Computed values

[PET-MAD-S 1.6 (machine-learned potential)] Cs2PtC2 (space group P-3m1): enthalpy of formation = -0.2 eV per atom
[PBE+U] Sr4MgV3O12 (space group P1): total magnetic moment per atom = 0.1 μB/atom
[HSE06@PBE] Y2GeSiO7 (space group C2/m), C2/m order with 0% unlike pairs: computed band gap = 6.1 eV
[GGA-PBEsol] CdGeSi2O7 (space group C2): D_calc = 4.881 g/cm³, average nearest-neighbor distance ⟨dNN⟩ = 1.706 Å, lattice parameter along the a axis = 6.632 Å, b = 8.137 Å, c = 4.549 Å, angle between the a and c axes of the conventional cell = 101.8 °